- amorphous Ga-Zn oxide (Ga:Zn = 1:5), O atom (bonded to 1 Ga and 2 Zn; 2.95 Å from the defect) at an O vacancy (charge +2; the missing O was bonded to 4 Zn; nearest metals Zn at 2.1 Å, Zn at 2.4 Å, Zn at 2.5 Å, Zn at 2.5 Å and Zn at 3.0 Å): r²SCAN (remark: not checked against measurements; a learned potential made the glass; without the cell's charged background, about 0.2 eV higher per unit of positive charge; with the core hole its sign may differ) O 1s BE shift (initial state only) vs. mean O BE of the defect-free film -0.01 eV, initial-state O 1s core-level binding energy shift relative to the same atom in the defect-free structure 0.17 eV
- gaseous YCl3(thf), name: trichloro(tetrahydrofuran)yttrium: ωB97M-V//ωB97X-D3(BJ) Y 4d weight in the excess-electron MO of the relaxed anion 36 %, Y 5s weight in the excess-electron MO of the relaxed anion 34 %, proportion of the additional electron's orbital in the relaxed negative ion not described by the free atoms' occupied shells 23 %, RMS radius of the excess-electron orbital in the relaxed anion 2.3 Å
- wurtzite BeO (P63mc), N on O's site, neutral, 1 unpaired electron: PBEsol (partly with r²SCAN force constants) + T-matrix (remark: not checked against measurements; leaves out scattering by the defect's spin or reorientation) frequency of the lowest phonon-scattering resonance, sharp or broad, determined from scattering phase shifts 5.5 THz
- a-GaZnO (Ga:Zn = 2:1), O atom (bonded to 1 Ga and 2 Zn; to 2 Ga and 2 Zn without the defect; 2.13 Å from the defect) at an O vacancy (charge 0; the missing O was bonded to 2 Ga and 2 Zn; nearest metals Zn at 2.1 Å, Ga at 2.2 Å, Ga at 2.2 Å, Zn at 2.3 Å and Ga at 3.5 Å): r²SCAN (remark: not checked against measurements; a learned potential made the glass; with the core hole its sign may differ) O 1s BE shift (initial state only) vs. mean O BE of the defect-free film -0.18 eV, initial-state O 1s core-level binding energy shift relative to the same atom in the defect-free structure 0.40 eV
- GaSb (F-43m, No. 216), interstitial Zn at the core of the 90° Shockley partial dislocation with Sb core atoms, Burgers vector 1/6⟨112⟩, line along ⟨110⟩, glide plane (111), core structure: glide set, with the double-period reconstruction, one defect per 17.3 Å of line: HSE06 on r²SCAN geometries (remark: the same calculation in r2SCAN missed its lab check in Si; the core shifts or is rebuilt, so it depends on the defects' spacing; an electronic state is unsure) defect–dislocation interaction energy at defect charge q = 0, with attraction counted as positive 0.65 eV
- 4H-SiC (P63mc, No. 186), Ta interstitial defect, 4H polytype, charge +2, spin 1/2, about Cs symmetry, nucleus: Si with 3 C at 1.76 to 1.92 Å and 1 Ta at 2.26 Å, 2.26 Å from the atom with the most spin: HSE (remark: the isotropic part lacks core polarization) isotropic HFCC of ²⁹Si 10.4 MHz, ²⁹Si dipolar hyperfine coupling T (A∥ = a_iso + 2T) 2.70 MHz
- BiSbTe3 (P2/m, No. 10), Er atom occupying a Sb lattice site, alloy with ordered site occupancies: r²SCAN+rVV10 with HSE06 band edges (remark: this method missed its lab check) only stable charge state 0.00 e
- α-cristobalite SiO2(101) slab bearing 4.9 single silanols (≡Si-OH) per square nanometer of surface, band of the torsion of OH bonded to Si (one mode per cell) at the reacting site after the step O-H* + Mo(NtBu)2(NMe2)2 → O-Mo(NtBu)2(NMe2)* + HNMe2, slab model with a cell area of 1.6 nm²: GGA-PBEsol (remark: not checked against measurements; the product may have lower forms; rough, from few k-points) total in-plane IR intensity per cell (both components added) 2.4 km/mol